First-principles data

We ran DFT-r2SCAN on rhombohedral Cs2Zn3ScF12 (space group No. 166) and found that its interband imaginary permittivity ε″ at 0.5 eV is 8.1, its interband imaginary permittivity ε″ at 0.75 eV is 1.6, its interband imaginary permittivity ε″ at 1 eV is 0.13, its interband imaginary permittivity ε″ at 1.25 eV is 0.19, its interband imaginary permittivity ε″ at 1.5 eV is 0.40 and its interband imaginary permittivity ε″ at 2 eV is 0.57.

We ran DFT-r2SCAN on LiPtAl2 (space group Fm-3m) and found that its interband imaginary permittivity ε″ at 0.5 eV is 30, its interband imaginary permittivity ε″ at 0.75 eV is 21, its interband imaginary permittivity ε″ at 1 eV is 8.6, its interband imaginary permittivity ε″ at 1.25 eV is 3.3, its interband imaginary permittivity ε″ at 1.5 eV is 1.8 and its interband imaginary permittivity ε″ at 2 eV is 0.81.

We ran DFT-r2SCAN on orthorhombic VAl (space group No. 51) and found that its interband imaginary permittivity ε″ at 0.5 eV is 75, its interband imaginary permittivity ε″ at 0.75 eV is 43, its interband imaginary permittivity ε″ at 1 eV is 29, its interband imaginary permittivity ε″ at 1.25 eV is 32, its interband imaginary permittivity ε″ at 1.5 eV is 23 and its interband imaginary permittivity ε″ at 2 eV is 20.

When hexagonal ScZn2 (space group No. 194) is calculated with DFT-r2SCAN, the interband imaginary permittivity ε″ at 0.5 eV is 91, the interband imaginary permittivity ε″ at 0.75 eV is 51, the interband imaginary permittivity ε″ at 1 eV is 35, the interband imaginary permittivity ε″ at 1.25 eV is 38, the interband imaginary permittivity ε″ at 1.5 eV is 23 and the interband imaginary permittivity ε″ at 2 eV is 14.

When Sr2Ga3Ge4 (space group Cmce) is calculated with DFT-r2SCAN, the interband imaginary permittivity ε″ at 3 eV is 18 and the interband imaginary permittivity ε″ at 5 eV is 5.8.

When Zr5Ge2Bi2 (space group Cmce) is calculated with DFT-r2SCAN, the interband imaginary permittivity ε″ at 3 eV is 14 and the interband imaginary permittivity ε″ at 5 eV is 12.

When tetragonal Y5Ir2Ag (space group No. 140) is calculated with DFT-r2SCAN, the interband imaginary permittivity ε″ at 3 eV is 9.7 and the interband imaginary permittivity ε″ at 5 eV is 5.1.

We ran DFT-r2SCAN on orthorhombic Ca5Ge2P (space group No. 55) and found that its interband imaginary permittivity ε″ at 0.5 eV is 1.6, its interband imaginary permittivity ε″ at 0.75 eV is 1.0, its interband imaginary permittivity ε″ at 1 eV is 1.2, its interband imaginary permittivity ε″ at 1.25 eV is 2.0, its interband imaginary permittivity ε″ at 1.5 eV is 4.5 and its interband imaginary permittivity ε″ at 2 eV is 14.